Simulation summary

With r²SCAN, we obtain for rhombohedral MgPtSn2 [R3m] a density of 7.80 g/cm³, an energy above competing phases of 80 meV/atom, a cohesive energy of 3.95 eV/atom and a states at Fermi level of 0.35 per eV per atom.
Calculations on cubic Ba3SrO3 [Pm-3m] with r²SCAN yield a density of 5.58 g/cm³, an energy above competing phases of 135 meV/atom, a cohesive energy of 4.65 eV/atom and a states at Fermi level of 0.30 per eV per atom.
Calculations on orthorhombic GeTcO4 [Cmmm] with r²SCAN yield a density of 6.35 g/cm³, an energy above competing phases of 29 meV/atom and a cohesive energy of 5.30 eV/atom.
Calculations on tetragonal FeThN2 [P4/mmm] with r²SCAN yield a density of 10.17 g/cm³, an energy above competing phases of 1 meV/atom, a cohesive energy of 6.20 eV/atom and a states at Fermi level of 0.39 per eV per atom.
With r²SCAN, we obtain for tetragonal SrTa3O4 [P4mm] a density of 10.59 g/cm³, an energy above competing phases of 90 meV/atom, a cohesive energy of 7.11 eV/atom and a states at Fermi level of 0.34 per eV per atom.
With r²SCAN+U, we obtain for trigonal Cu2Ni2O5 [P-3m1] a density of 6.19 g/cm³ and an energy above competing phases of 123 meV/atom.
Calculations on monoclinic Na2Ni3TiO6 [C2/m] with r²SCAN yield a density of 5.20 g/cm³, an energy above competing phases of 48 meV/atom and a cohesive energy of 5.02 eV/atom.
With r²SCAN+rVV10, we obtain for Ga2SiO5 [P-1] a density of 5.17 g/cm³, an energy above competing phases of 13 meV/atom and a cohesive energy of 5.62 eV/atom.